DFT results

Calculations on GaAlAs2 (#156) ((0001) in-plane biaxial strain of -1.6%) with DFT (PBE) yield a computed minimum direct energy gap of 0.880 eV.